Computed values

crystal; functional; remark; result
Sc electrode on amorphous HfSiO4; r2SCAN; "a learned potential made the glass; this method failed a lab check: effective work function on HfO₂"; effective work function (EWF) 3.59 eV
GaLa on amorphous ZrO2; r2SCAN; "a learned potential made the glass; this method failed a lab check: effective work function on HfO₂"; effective work function (EWF) 3.58 eV
Fe3Ca electrode on amorphous ZrO2; r2SCAN; "a learned potential made the glass; this method failed a lab check: effective work function on HfO₂"; effective work function (EWF) 3.53 eV
Mg3Ba electrode on amorphous Al2O3; r2SCAN; "a learned potential made the glass; this method failed a lab check: effective work function on HfO₂"; effective work function (EWF) 3.31 eV
BeY electrode on amorphous SiO2; r2SCAN; a learned potential made the glass; "effective work function (EWF) 3.27 eV; vacuum work function of the electrode cleaved from the insulator 2.94 eV; unrelaxed Wad 3.19 J/m²"
Mg3Al electrode on amorphous SiO2; r2SCAN; a learned potential made the glass; "effective work function (EWF) 3.39 eV; vacuum work function of the electrode cleaved from the insulator 3.50 eV"
Zn on amorphous Al2O3; r2SCAN; "a learned potential made the glass; this method failed a lab check: effective work function on HfO₂"; effective work function (EWF) 3.90 eV
InNi electrode on amorphous ZrO2; r2SCAN; "a learned potential made the glass; this method failed a lab check: effective work function on HfO₂"; effective work function (EWF) 4.10 eV
Ti3Zr electrode on amorphous HfO2; r2SCAN; "a learned potential made the glass; this method failed a lab check: effective work function on HfO₂"; effective work function (EWF) 3.57 eV
Tl3Sn electrode on amorphous Al2O3; r2SCAN; "a learned potential made the glass; this method failed a lab check: effective work function on HfO₂"; effective work function (EWF) 3.92 eV
Hf3Ru electrode on amorphous ZrO2; r2SCAN; "a learned potential made the glass; this method failed a lab check: effective work function on HfO₂"; effective work function (EWF) 3.68 eV
CoSc electrode on amorphous HfO2; r2SCAN; "a learned potential made the glass; this method failed a lab check: effective work function on HfO₂"; effective work function (EWF) 3.37 eV
W3Pt electrode on amorphous Al2O3; r2SCAN; "a learned potential made the glass; this method failed a lab check: effective work function on HfO₂"; effective work function (EWF) 4.57 eV
V3Zr electrode on amorphous ZrO2; r2SCAN; "a learned potential made the glass; this method failed a lab check: effective work function on HfO₂"; effective work function (EWF) 3.79 eV
BaSb on amorphous ZrO2; r2SCAN; "a learned potential made the glass; this method failed a lab check: effective work function on HfO₂"; effective work function (EWF) 3.58 eV
HfTa on amorphous Al2O3; r2SCAN; "a learned potential made the glass; this method failed a lab check: effective work function on HfO₂"; effective work function (EWF) 3.68 eV